First-principles data

Q: What does vdW-DF3-opt1 give for the (100) Sc3Pt2Al surface in Immm, #71 (7.1-Å-thick slab)?
A: The DOS near EF (about ±0.2 eV) is 0.730 states/eV per atom.

Q: What does r²SCAN give for the (010) Ti3Nb surface in Amm2, #38 (6.3-Å-thick slab)?
A: The DOS near EF (about ±0.2 eV) is 1.655 states/eV per atom.

Task: estimate the r²SCAN result for the (10-10) CuAuO2 surface in P6_3/mmc, #194 (12.9-Å-thick slab).
Answer: DOS near EF (about ±0.2 eV) 0.382 states/eV per atom, DOS spin polarization near EF -0.36 % and largest single-site spin moment (m_max) 0.907 Bohr magnetons

Q: What does r2SCAN+SOC give for the (100) AuAl surface in Pnma, #62 (12.4-Å-thick slab) (remark: doubtful)?
A: The DOS near EF (about ±0.2 eV) is 0.317 states/eV per atom.

Q: What does BEEF-vdW give for a thin (100)-oriented layer of CrP2 (~7 Å thick, outermost Cr replaced by Mo)?
A: The DOS near EF (about ±0.2 eV) is 0.535 states/eV per atom.

Task: estimate the GAM result for the (110) Ag3CuAl2 surface in P4mm, #99 (6.4-Å-thick slab).
Answer: DOS near EF (about ±0.2 eV) 0.335 states/eV per atom

Task: estimate the PBEsol result for the (10-10) Au2Cu3In surface in P-62m, #189 (12.7-Å-thick slab) (remark: doubtful: the cells may differ in a second way, such as a distortion that only some of them made, so their differences needn't come from the stated change).
Answer: DOS near EF (about ±0.2 eV) 0.324 states/eV per atom

Task: estimate the PBEsol result for the (100) TaW3 surface in Immm, #71 (9.5-Å-thick slab).
Answer: DOS near EF (about ±0.2 eV) 0.797 states/eV per atom